Compound  System  Theory  Remark  Result
a free-standing (100) film of 2 cation layers cut from polar orthorhombic (Pca21) HfO2  polar axis c, with 2 × (O replaced by 2 F) on each face per 25 Å² cell  one-shot HSE06 on r²SCAN+rVV10 orbitals and geometries  not checked against measurements; the k-mesh can miss a band edge  average bulk-based EA of the two surfaces 4.21 eV
amorphous InGaZnO_x (In/Ga/Zn molar ratio 1/1/4)  hydroxyl's O at an O vacancy holding two H (charge +2)  r²SCAN ΔSCF  a learned potential made the glass; without the cell's charged background, about 0.2 eV higher per unit of positive charge  average O 1s binding energy shift of 4 sites with respect to the O average in the defect-free film 1.43 eV; O 1s core-level shift (CLS) from the mean O 1s BE of the defect-free film, minimum across 4 sites 0.85 eV; highest O 1s core-level shift among 4 sites, relative to the mean O 1s binding energy of the defect-free film 1.75 eV
clean TiN(100) surface  (1-ethyl-1,4-cyclohexadiene)(ethylbenzene)ruthenium adsorbed on a full inhibitor layer of bis(dimethylamino)dimethylsilane (bound by SiMe2(NMe2)2 → SiC4H12N* + C2H6N*; 1.1 per nm²), less one molecule per cell,, in-plane cell area 1.78 nm²  r²SCAN+rVV10  not checked against measurements  adsorption energy of the intact molecule, negative when bound -1.24 eV
AlAs  cadmium-on-aluminum substitution (Cd_Al)  r²SCAN with HSE06 band edges + a polaron self-interaction correction  may be too deep; this method missed its lab check  transition level ε(0/−1) measured from the VBM 0.52 eV; transition level ε(0/−1) measured down from the CBM 1.57 eV
bare Cu(111) surface  ordered monolayer of the phosphonic acid C6H6F9O3P (R-PO(OH)2 → RPO3H* + ½ H2, R = 1H,1H,2H,2H-perfluorohexyl), molecular coverage 3.04 nm⁻², 1 per periodic cell  rev-vdW-DF2  -  number of gauche dihedrals in the tail chains 0 per cell; average number of bonds formed with the substrate 2 per molecule; avg. bond length, adsorbate O to substrate Cu 2.05 Å
trisilylamine adsorbed on bare InP(110)  undissociated, 0.68 molecules/nm²  RPBE-D3//r²SCAN+rVV10  the same calculation in r2SCAN+rVV10 missed its lab check  binding energy to the surface (negative if bound) -0.63 eV
O-precovered Ru(0001) (0.25 ML, hcp sites, 2×2)  C atom (bonded to 2 H, C and Ga; one of 3 alike) of intact adsorbed GaEt3, coverage 0.99 × 10¹⁴ cm⁻²  r²SCAN ΔSCF on r²SCAN+rVV10 geometries  not checked against measurements; at best metastable, as a reacted form is lower  core-level C 1s binding-energy shift (relative to C bonded to 2 H, C and Ga in gaseous GaEt3, after adding the adsorbate-free surface's work function) -1.08 eV; initial-state part of the C 1s shift (relative to C bonded to 2 H, C and Ga in gaseous GaEt3, after adding the adsorbate-free surface's work function) 0.72 eV; final-state (screening) part of the C 1s shift (relative to C bonded to 2 H, C and Ga in gaseous GaEt3, after adding the adsorbate-free surface's work function) -1.80 eV
α-cristobalite SiO2(101) with 4.9 Q³ silanols per nm²  reaction O-[C3H9Si]* + Ru(EtCp)2 → O-Ru(EtCp)* + [C3H9Si]EtCp (Ru(EtCp)2 = bis(ethylcyclopentadienyl)ruthenium) at a full inhibitor layer of (dimethylamino)trimethylsilane (bound by SiMe3(NMe2) + H* → SiC3H9* + C2H7N; 2.5 per nm²), less one molecule per cell,, at a gas pressure of 10 Pa, in a 1.63 nm² simulation cell  transition-state theory on optB88-vdW//r²SCAN+rVV10  not checked against measurements; a higher saddle may lie on the way; from a constrained structure, not a true saddle; the separated products may be too high; with estimated vibrations  base-10 logarithm of the per-site net rate in s⁻¹ at 150 °C, assuming no competing reactions -34.7; base-10 logarithm of the per-site net rate in s⁻¹ at 250 °C, assuming no competing reactions -27.6; base-10 logarithm of the per-site net rate in s⁻¹ at 350 °C, assuming no competing reactions -23.3